First-principles data

amorphous multicomponent oxide with In, Ga and Zn cations in a mole ratio of 4:1:1, In atom (neighbours O at 2.08, 2.12, 2.18, 2.20, 2.23 and 2.37 Å; nearest metal Zn at 3.15 Å; 2.9 Å from the defect) at interstitial H (charge +1; as a hydroxyl; nearest metals In at 2.4 Å, In at 2.8 Å, In at 2.8 Å, In at 2.9 Å and Ga at 3.0 Å)
functional: r²SCAN
remark: such values missed their lab check, which had only other elements; a learned potential made the glass
quadrupole coupling C_Q of ¹¹⁵In: -221 MHz
field-gradient asymmetry η: 0.78

amorphous InGaZnO4 of low density (5.24 g/cm³), In atom (bonded to 5 O; 3.69 Å from the defect) at an O vacancy (charge +2; the missing O was bonded to 1 In and 2 Ga; nearest metals Ga at 1.9 Å, Ga at 2.2 Å, In at 2.7 Å, Ga at 3.2 Å and Zn at 3.5 Å)
functional: LAK on r2SCAN geometries
remark: such values missed their lab check, which had only other elements; a learned potential made the glass
quadrupole coupling C_Q of ¹¹⁵In: 169 MHz

amorphous multicomponent oxide with In, Ga and Zn cations in a mole ratio of 1:3:2, In atom (bonded to 6 O at 2.04 to 2.48 Å), pristine structure from quench run 1
functional: LAK on r2SCAN geometries
remark: such values missed their lab check, which had only other elements; a learned potential made the glass
quadrupole coupling C_Q of ¹¹⁵In: 334 MHz

amorphous In2O3, In atom (bonded to 6 O at 2.06 to 2.53 Å), defect-free, quenched sample 4
functional: HSE06 on r2SCAN geometries
remark: such values missed their lab check, which had only other elements; a learned potential made the glass
quadrupole coupling C_Q of ¹¹⁵In: 238 MHz

amorphous multicomponent oxide with In, Ga and Zn cations in a mole ratio of 4:2:3, In atom (bonded to 5 O at 2.05 to 2.19 Å), pristine structure from quench run 5
functional: LAK on r2SCAN geometries
remark: such values missed their lab check, which had only other elements; a learned potential made the glass
quadrupole coupling C_Q of ¹¹⁵In: 183 MHz

amorphous In-Zn oxide (In:Zn = 1:1), In atom (bonded to 5 O; 2.65 Å from the defect) at interstitial H (charge -1; as a hydroxyl; nearest metals In at 2.6 Å, In at 2.7 Å, In at 2.7 Å, Zn at 2.9 Å and Zn at 3.1 Å)
functional: r²SCAN
remark: such values missed their lab check, which had only other elements; a learned potential made the glass; metals trap two of the electrons, and in HSE06 such forms are almost never as stable as charge +1; includes a lasting rearrangement of the glass; the sign means little, as η is near 1
quadrupole coupling C_Q of ¹¹⁵In: -211 MHz
field-gradient asymmetry η: 0.98

amorphous multicomponent oxide with In, Ga and Zn cations in a mole ratio of 3:1:2, In atom (with a share of the trapped electrons; neighbours O at 2.17, 2.19 and 2.24 Å; nearest metal Zn at 3.09 Å; 2.58 Å from the defect) at interstitial H (charge -1; as a hydroxyl; nearest metals Ga at 2.4 Å, In at 2.6 Å, In at 2.7 Å, Zn at 3.3 Å and In at 3.6 Å)
functional: HSE06 on r2SCAN geometries
remark: such values missed their lab check, which had only other elements; a learned potential made the glass; it may ionize in a larger cell; metals trap two of the electrons, and in HSE06 such forms are almost never as stable as charge +1
quadrupole coupling C_Q of ¹¹⁵In: -245 MHz
field-gradient asymmetry η: 0.57

amorphous multicomponent oxide with In, Ga and Zn cations in a mole ratio of 2:2:1, In atom (bonded to 5 O at 2.06 to 2.15 Å), pristine structure from quench run 5
functional: LAK on r2SCAN geometries
remark: such values missed their lab check, which had only other elements; a learned potential made the glass
quadrupole coupling C_Q of ¹¹⁵In: 161 MHz

amorphous multicomponent oxide with In, Ga and Zn cations in a mole ratio of 2:1:1, In atom (bonded to 6 O at 2.08 to 2.31 Å), pristine structure from quench run 3
functional: HSE06 on r2SCAN geometries
remark: such values missed their lab check, which had only other elements; a learned potential made the glass
quadrupole coupling C_Q of ¹¹⁵In: 149 MHz

amorphous In-Ga-Zn oxide (In:Ga:Zn = 5:1:3), In atom (bonded to 5 O; to 6 O without the defect; 2.68 Å from the defect) at an O vacancy (charge +2; the missing O was bonded to 2 In and 2 Zn; nearest metals In at 2.4 Å, Zn at 2.5 Å, Zn at 2.5 Å, In at 2.7 Å and Zn at 3.0 Å)
functional: r²SCAN
remark: such values missed their lab check, which had only other elements; a learned potential made the glass
quadrupole coupling C_Q of ¹¹⁵In: 202 MHz
field-gradient asymmetry η: 0.29

a-In-Ga-O (cation ratio In:Ga = 3:1), In atom (with a share of the trapped electrons; neighbours O at 2.08, 2.11, 2.29 and 2.32 Å; nearest metal In at 2.84 Å; 2.73 Å from the defect) at interstitial H (charge -1; as a hydroxyl; nearest metals In at 2.6 Å, In at 2.6 Å, In at 2.7 Å, Ga at 2.8 Å and Ga at 2.9 Å)
functional: LAK on r2SCAN geometries
remark: such values missed their lab check, which had only other elements; a learned potential made the glass; it may ionize in a larger cell; metals trap two of the electrons, and in HSE06 such forms are almost never as stable as charge +1
quadrupole coupling C_Q of ¹¹⁵In: 286 MHz
field-gradient asymmetry η: 0.61

amorphous multicomponent oxide with In, Ga and Zn cations in a mole ratio of 10:1:1, In atom (bonded to 5 O; 3.22 Å from the defect) at an O vacancy holding one H (charge -1; as H on metal; the missing O was bonded to 4 In; nearest metals In at 2.2 Å, In at 2.4 Å, In at 2.5 Å, In at 2.6 Å and In at 2.6 Å)
functional: HSE06 on r2SCAN geometries
remark: such values missed their lab check, which had only other elements; a learned potential made the glass; it may ionize in a larger cell; metals trap two of the electrons, and in HSE06 such forms are almost never as stable as charge +1
quadrupole coupling C_Q of ¹¹⁵In: 394 MHz